RuRhCo2Al4 (I4/mmm)
functional: PET-OMat-S (machine-learned potential)
formation enthalpy: -0.74 eV atom⁻¹

Y5AgSe8 (I-4)
functional: vdW-DF2
remark: doubtful: it includes the strain energy of another functional's geometry
formation enthalpy: -1.68 eV atom⁻¹

hexagonal Mn4C2PSe (P-6m2, no. 187)
functional: BEEF-vdW
formation enthalpy: -0.11 eV atom⁻¹

CuAlTe2 (R3m)
functional: PBEsol
formation enthalpy: -0.23 eV atom⁻¹

monoclinic Au2Te2Se (C2/m, no. 12)
functional: PBEsol
remark: doubtful: the cells may differ in a second way, such as a distortion that only some of them made, so their differences needn't come from the stated change
formation enthalpy: -0.04 eV atom⁻¹

tetragonal InSnBi (I4mm, no. 107)
functional: HSE06
remark: doubtful: it includes the strain energy of another functional's geometry
formation enthalpy: 0.12 eV atom⁻¹

Hg4CdSe4Te (Imm2)
functional: r2SCAN
formation enthalpy: -0.31 eV atom⁻¹

orthorhombic MoWAl2Co4 (Amm2, no. 38)
functional: PBEsol
formation enthalpy: -0.12 eV atom⁻¹

cubic Rh7Ag (Fm-3m, no. 225)
functional: MACE-MPA-0 (machine-learned potential)
formation enthalpy: 0.15 eV atom⁻¹

monoclinic Ru2Ni2Ge3Si (Pm, no. 6)
functional: LDA
remark: doubtful: it includes the strain energy of another functional's geometry
formation enthalpy: -0.37 eV atom⁻¹

P8S9 (R-3m)
functional: rev-vdW-DF2
formation enthalpy: -0.05 eV atom⁻¹

orthorhombic Ti5MoFe6 (Immm, no. 71)
functional: r2SCAN
remark: doubtful: it includes the strain energy of another functional's geometry
formation enthalpy: -0.12 eV atom⁻¹

orthorhombic InGa6As5P2 (Imm2, no. 44)
functional: PBEsol
formation enthalpy: -0.30 eV atom⁻¹

tetragonal Ti2CoAl (I4/mmm, no. 139)
functional: PBEsol
formation enthalpy: -0.42 eV atom⁻¹

monoclinic CuOF (C2/m, no. 12)
functional: LDA
remark: doubtful: it includes the strain energy of another functional's geometry
formation enthalpy: -0.89 eV atom⁻¹

monoclinic Sn2Nb2O7 (C2/m, no. 12)
functional: SevenNet-0 (machine-learned potential)
formation enthalpy: -2.10 eV atom⁻¹

orthorhombic IrCuAl (Imma, no. 74)
functional: MS-PBEl
remark: doubtful: it includes the strain energy of another functional's geometry
formation enthalpy: -0.23 eV atom⁻¹

cubic carbon disulfide (Pa-3, no. 205)
functional: PET-OMAD-S (machine-learned potential)
remark: doubtful: it includes the strain energy of another functional's geometry
formation enthalpy: 1.59 eV atom⁻¹

monoclinic Ga2ScAlO6 (C2/m, no. 12)
functional: vdW-DF2
formation enthalpy: -2.67 eV atom⁻¹

Zr4TiRuN6 (Amm2)
functional: PBEsol
formation enthalpy: -1.41 eV atom⁻¹

Ca4Ni4Pb (C2/m)
functional: PBEsol
formation enthalpy: -0.18 eV atom⁻¹

Ba2SrPbS4 (P2/m)
functional: SCAN+rVV10
formation enthalpy: -2.01 eV atom⁻¹

trigonal W2Sn3S3Se7 (P3m1, no. 156)
functional: PET-OMat-S (machine-learned potential)
remark: doubtful: it includes the strain energy of another functional's geometry
formation enthalpy: -0.24 eV atom⁻¹

Mg2PbBe2Te5 (R3m)
functional: r2SCAN
formation enthalpy: -0.57 eV atom⁻¹